transition-state theory on rev-vdW-DF2//r2SCAN+rVV10 predicts that the etch step (*O)3SiF + CF2(g) → (*O)2SiF-CF2-*O (CF2 inserting into the Si-O back bond) on α-cristobalite SiO2(101) slab terminated by 4.9 single Si–OH groups per nm² of surface (simulation box with 1.63 nm² in-plane area) (remark: r2SCAN+rVV10 missed its lab check on barriers) has a log10 reaction rate (s⁻¹ per free site, from gas, 1 Torr, 25 °C) of -5.5, a log10 reaction rate (s⁻¹ per free site, from gas, 1 Torr, 250 °C) of -2.8, a log10 reaction rate (s⁻¹ per free site, from gas, 1 Torr, 600 °C) of -1.2, a base-10 logarithm of the first-order rate constant in s⁻¹ for reaction of the adsorbed reactant at 25 °C of -0.6, a base-10 logarithm of the first-order rate constant in s⁻¹ for reaction of the adsorbed reactant at 250 °C of 4.4 and a base-10 logarithm of the first-order rate constant in s⁻¹ for reaction of the adsorbed reactant at 600 °C of 7.1.
transition-state theory on HSE06-D3(BJ)//r2SCAN+rVV10 with a CCSD(T) cluster correction gives the reaction H(g) + Br* → HBr(g) (abstraction by a radical) at a surface Si atom on Br-terminated Si(001)-(2×1) (slab model with a 2.36 nm² lateral cell) (remark: r2SCAN+rVV10 missed its lab check on barriers) a base-10 logarithm of the per-site rate (s⁻¹, per free site) of barrier crossing from the gas at 1 Torr and 400 °C of 3.6, a base-10 logarithm of the per-site rate (s⁻¹, per free site) of barrier crossing from the gas at 1 Torr and 600 °C of 4.1, a base-10 logarithm of the per-site rate (s⁻¹, per free site) of barrier crossing from the gas at 1 Torr and 800 °C of 4.5 and a base-10 logarithm of the per-site rate (s⁻¹, per free site) of barrier crossing from the gas at 1 Torr and 1000 °C of 4.7.
transition-state theory on HSE06-D3(BJ)//r2SCAN+rVV10 predicts that the reaction Si2H6(g) → Si2H5* + H* (dissociative adsorption) at the two atoms of one dimer (bare Ge and bare Ge) on clean Si0.5Ge0.5(001)-2×1, strained to the lattice of Si (−2.0%) (2.36 nm² cell) (remark: r2SCAN+rVV10 missed its lab check on barriers; one random arrangement of the alloy) has a base-10 logarithm of the per-site rate (s⁻¹, per free site) of barrier crossing from the gas at 1 Torr and 400 °C of 2.4, a base-10 logarithm of the per-site rate (s⁻¹, per free site) of barrier crossing from the gas at 1 Torr and 600 °C of 2.1, a base-10 logarithm of the per-site rate (s⁻¹, per free site) of barrier crossing from the gas at 1 Torr and 800 °C of 2.0, a base-10 logarithm of the per-site rate (s⁻¹, per free site) of barrier crossing from the gas at 1 Torr and 1000 °C of 2.0, a log₁₀ of the first-order rate constant for reaction from the adsorbed state, in s⁻¹, at 400 °C of 7.3 and a log₁₀ of the first-order rate constant for reaction from the adsorbed state, in s⁻¹, at 600 °C of 8.3.
transition-state theory on HSE06-D3(BJ)//r2SCAN+rVV10 with a CCSD(T) cluster correction predicts that the etch step (*C)3SiH + CF3(g) → (*C)3Si• + CHF3(g) (CF3• taking H) on 4H-SiC(0001), with one H on each top Si atom (0.98 nm² cell) (remark: this method missed its lab check on barriers; on the hexagonally stacked one of this polytype's two terraces; semilocal DFT tends to lower or remove radicals' barriers) has a log10 reaction rate (s⁻¹ per free site, from gas, 1 Torr, 25 °C) of 0.3, a log10 reaction rate (s⁻¹ per free site, from gas, 1 Torr, 250 °C) of 1.3, a log10 reaction rate (s⁻¹ per free site, from gas, 1 Torr, 600 °C) of 2.0 and a base-10 logarithm of the first-order rate constant in s⁻¹ for reaction of the adsorbed reactant at 25 °C of 8.8.
transition-state theory on r2SCAN+rVV10 gives the etch step (*N)3Si(NH2) + H2O(g) → (*N)3Si(OH) + NH3(g) (H2O replacing NH2) on non-crystalline Si3N4 with surface concentrations [NH2] = 4.3 nm⁻² and [NH] = 4.3 nm⁻² (Si site, reactant r(Si-N) = 1.73, 1.73, 1.79, 1.79 Å, rupture of the 1.73 Å bond, A_cell = 1.16 nm²) (remark: this method missed its lab check on barriers; its edge-sharing tetrahedra may be unusually reactive; one patch of a glass that a learned potential made; one site of one small amorphous model; the surface is metastable, as it has a lower form) a log10 reaction rate (s⁻¹ per free site, from gas, 1 Torr, 250 °C) of -4.3, a log10 reaction rate (s⁻¹ per free site, from gas, 1 Torr, 600 °C) of -1.9, a base-10 logarithm of the first-order rate constant in s⁻¹ for reaction of the adsorbed reactant at 25 °C of -9.6, a base-10 logarithm of the first-order rate constant in s⁻¹ for reaction of the adsorbed reactant at 250 °C of -0.3 and a base-10 logarithm of the first-order rate constant in s⁻¹ for reaction of the adsorbed reactant at 600 °C of 4.6.
transition-state theory on ωB97M-V//r2SCAN+rVV10 gives the reaction SiH4(g) + H* → SiH3* + H2(g) (exchange with a surface group; the molecule's Si atom gives one of its own H atoms to the leaving group, and takes the surface's) at a surface Ge atom on H-covered Ge(110) (slab model with a 1.36 nm² lateral cell) (remark: not checked against measurements; a lower path may exist) a base-10 logarithm of the per-site rate (s⁻¹, per free site) of barrier crossing from the gas at 1 Torr and 300 °C of -14.7, a base-10 logarithm of the per-site rate (s⁻¹, per free site) of barrier crossing from the gas at 1 Torr and 400 °C of -11.6 and a base-10 logarithm of the per-site rate (s⁻¹, per free site) of barrier crossing from the gas at 1 Torr and 500 °C of -9.3.